Calculated properties

When Y2Pt3Ga5 in Cmc21 is calculated with r²SCAN, the worst-axis ρ_0λ is 60.3 ×10⁻¹⁶ Ω m². We ran r²SCAN on hexagonal MoN₂V in No. 194 and found that its worst-axis ρ_0λ is 17.9 ×10⁻¹⁶ Ω m². When orthorhombic CuGeMnS₄ in No. 74 is calculated with r²SCAN, the worst-axis ρ_0λ is 33.1 ×10⁻¹⁶ Ω m² and the degree of spin polarization of the current is 15 %. When tetragonal CoNi₂Zr in No. 123 is calculated with r²SCAN, the worst-axis ρ_0λ is 22.0 ×10⁻¹⁶ Ω m² and the degree of spin polarization of the current is -11 %. When tetragonal AuIrZr₂ in No. 123 is calculated with r²SCAN, the worst-axis ρ_0λ is 24.2 ×10⁻¹⁶ Ω m² and the degree of spin polarization of the current is 3 %. We ran r²SCAN on tetragonal MgPd₂Sn in No. 123 and found that its worst-axis ρ_0λ is 10.4 ×10⁻¹⁶ Ω m². When rhombohedral AuPdSe₂ in No. 166 is calculated with r²SCAN, the worst-axis ρ_0λ is 22.7 ×10⁻¹⁶ Ω m². We ran r²SCAN on tetragonal AgAlCa₂ in No. 123 and found that its worst-axis ρ_0λ is 15.2 ×10⁻¹⁶ Ω m². When tetragonal GeSc₂SiTi₂ in No. 99 is calculated with r²SCAN, the worst-axis ρ_0λ is 608 ×10⁻¹⁶ Ω m². We ran r2SCAN+rVV10 on tetragonal In₃SbTe₂ in No. 139 and found that its worst-axis ρ_0λ is 23.4 ×10⁻¹⁶ Ω m². When tetragonal Ga₄Ir₃Pt in No. 123 is calculated with r²SCAN, the worst-axis ρ_0λ is 15.5 ×10⁻¹⁶ Ω m². When orthorhombic Mo₂RuV₃ in No. 65 is calculated with r²SCAN, the worst-axis ρ_0λ is 9.57 ×10⁻¹⁶ Ω m². We ran r²SCAN on NdPtIn in P-62m and found that its worst-axis ρ_0λ is 23.1 ×10⁻¹⁶ Ω m². When Zr4ZnSn in P4/mcc is calculated with r²SCAN, the worst-axis ρ_0λ is 19.1 ×10⁻¹⁶ Ω m². We ran r²SCAN on tetragonal La₂LiNi₄Si₃ in No. 115 and found that its worst-axis ρ_0λ is 24.2 ×10⁻¹⁶ Ω m². We ran r²SCAN on Mg2Zn2Al in P4/mbm and found that its worst-axis ρ_0λ is 10.9 ×10⁻¹⁶ Ω m². We ran r²SCAN on CaMg2Ru in Cmcm and found that its worst-axis ρ_0λ is 24.3 ×10⁻¹⁶ Ω m². We ran r²SCAN on monoclinic Ca₄Cu₂Mg₃ in No. 12 and found that its worst-axis ρ_0λ is 22.8 ×10⁻¹⁶ Ω m². We ran r²SCAN on tetragonal AuPd₁₄Y in No. 123 and found that its worst-axis ρ_0λ is 11.7 ×10⁻¹⁶ Ω m². When Pd2Pt9Au in P4/mmm is calculated with r²SCAN, the worst-axis ρ_0λ is 6.47 ×10⁻¹⁶ Ω m² and the degree of spin polarization of the current is 6 %. We ran r²SCAN on tetragonal B₄CaRh₄ in No. 86 and found that its worst-axis ρ_0λ is 43.7 ×10⁻¹⁶ Ω m². When rhombohedral Ag₇SnTe₆ in No. 146 is calculated with r2SCAN+rVV10, the worst-axis ρ_0λ is 52.7 ×10⁻¹⁶ Ω m². We ran r²SCAN on tetragonal Ga₇SnSr₂ in No. 115 and found that its worst-axis ρ_0λ is 68.6 ×10⁻¹⁶ Ω m². We ran r²SCAN on rhombohedral Al₆AuBa₂Si₄ in No. 166 and found that its worst-axis ρ_0λ is 106 ×10⁻¹⁶ Ω m². When EuPdIn in P-62m is calculated with r²SCAN, the worst-axis ρ_0λ is 33.0 ×10⁻¹⁶ Ω m². We ran r²SCAN on hexagonal Al₂PdPtTi₂ in No. 187 and found that its worst-axis ρ_0λ is 30.4 ×10⁻¹⁶ Ω m². When Sr2Ni4InAs3 in P-4m2 is calculated with r²SCAN, the worst-axis ρ_0λ is 18.6 ×10⁻¹⁶ Ω m². When TiMoAl6 in P4/mmm is calculated with r²SCAN, the worst-axis ρ_0λ is 47.0 ×10⁻¹⁶ Ω m². When Sr2Mg15Zn2 in R-3m is calculated with r²SCAN, the worst-axis ρ_0λ is 23.4 ×10⁻¹⁶ Ω m². When Nd3Ni13B2 in P6/mmm is calculated with r²SCAN, the worst-axis ρ_0λ is 23.7 ×10⁻¹⁶ Ω m². We ran r²SCAN on Ti2MoRh in P4/mmm and found that its worst-axis ρ_0λ is 12.6 ×10⁻¹⁶ Ω m². When Zr2Be17 in R-3m is calculated with r²SCAN, the worst-axis ρ_0λ is 18.9 ×10⁻¹⁶ Ω m².